Simulation summary

L12 HfIr3, manganese substituting for hafnium, 1 in 8 by PET-OMat-S (machine-learned potential) => energy of substitution 2.88 eV
ordered AgGaTe0.5Se1.5 [Fmm2], lead substituting for gallium, 1 in 8 by PBE+D3(BJ) (remark: doubtful: it includes the strain energy of another functional's geometry) => energy of substitution 1.03 eV
AlBN2 [P3m1], Zn substituting for Al, 1 in 9 by WC (remark: doubtful: it includes the strain energy of another functional's geometry) => energy of substitution 4.14 eV
Mo2SeTe3 [P3m1], Cl substituting for Te (site 1 of 3), 1 in 12 by PET-MAD-S 1.6 (machine-learned potential) (remark: doubtful: it includes the strain energy of another functional's geometry) => energy of substitution -0.33 eV
CsCl-type CsBr [Pm-3m], Te substituting for Br, 1 in 16 by PBE+D3(BJ) (remark: doubtful: it includes the strain energy of another functional's geometry) => energy of substitution 3.47 eV
AlAsGa2P2 [P3m1], magnesium substituting for aluminum, 1 in 4 by DFT (PBEsol) => energy of substitution 0.97 eV
Al5Mo [P6_322], cadmium substituting for aluminum (site 2 of 3), 1 in 30 by DFT (LDA) (remark: doubtful: it includes the strain energy of another functional's geometry) => energy of substitution 1.22 eV
C7Ta5Zr2 [P-1], hafnium substituting for tantalum (site 1 of 3), 1 in 10 by DFT (PBEsol) => energy of substitution -0.81 eV